Simulation summary

HSE06+D3(BJ)//r²SCAN+rVV10 predicts that a single Ru adatom on Si(111), with one H on each top Si atom (including any reaction with the surface) (remark: the same calculation in r2SCAN+rVV10 missed its lab check; an atom lies within the surface; it reacts with the surface, and a lower structure may well be missing) has a binding energy relative to the free atom (positive = bound) of 4.54 eV.